Computed values

## Ga<sub>2</sub>In<sub>2</sub>SSe<sub>3</sub> (P3m1), +1% uniaxial strain along [1-100]
HSE06@PBE results
calculated direct band gap: 0.936 eV

## Ni<sub>2</sub>CoMn (Pmmm), +1% biaxial strain in the (010) plane
MEAM (force field) results
energy difference ΔE with respect to the unstrained lattice: 1.396 meV/atom
mean in-plane normal stress in the tension-positive convention: 1.946 GPa

## NaKF<sub>2</sub> (R-3m), +4.5% shear strain between [11-20] and [0001]
vdW-DF-cx results
energy difference ΔE with respect to the unstrained lattice: 2.744 meV/atom
τ<sub>shear</sub>: 1.232 GPa

## Hg<sub>2</sub>PF (R3m)
DFT-PBE results
density: 7.512 g/cm3
mean NN distance: 2.502 angstrom
lattice parameter a: 4.294 angstrom
unit cell dimension c: 18.74 angstrom
mean distance d<sub>avg</sub> of the 4 nearest atoms from the P site: 2.491 angstrom

## Mg<sub>2</sub>SrSb<sub>2</sub> (P-3m1)
DFT-PBE results
lattice parameter a: 4.742 angstrom
unit cell dimension c: 7.869 angstrom
density: 4.115 g/cm3
mean NN distance: 2.989 angstrom
experiment: a = 4.7, c = 7.83 Å (Al2CaSi2 type, X-ray diffraction), density 4.2 g/cm³ (Al2CaSi2 type, X-ray density)

## SiGe (Imm2), -2% biaxial strain in the (001) plane
DFT-PBE results
frequency of the lowest Γ-point optical mode (negative values denote imaginary frequencies): 49.70 cm-1

## TlVGe2O6 (C2/c)
DFT (r2SCAN) results
net spin moment: 0.20 μ_B/atom

## HgCaMg<sub>2</sub>Se<sub>4</sub> (R3m)
DFT (r2SCAN) results
remark: doubtful: it includes the strain energy of another functional's geometry
ΔE<sub>f</sub>: -1.28 eV per atom

## cadmium chloride (P4<sub>2</sub>/mnm)
DFT-PBEsol results
energy difference ΔE with respect to the Pnnm phase: 2.98 meV/atom

## tantalum disulfide, ultrathin sheet, +2% biaxial strain in its plane
SevenNet-0 (machine-learned potential) results
frequency of the lowest Γ-point optical mode (negative values denote imaginary frequencies): 116.8 cm-1

## AlYO3 (P3m1)
DFT-PBEsol results
remark: without LO-TO splitting
highest phonon wavenumber at q = 0 (without LO–TO splitting): 730 cm-1

## Al2GaAs3 (I-4m2), +1% biaxial strain in the (110) plane
SevenNet-l3i5 (machine-learned potential) results
remark: without LO-TO splitting
highest phonon wavenumber at q = 0 (without LO–TO splitting): 363 cm-1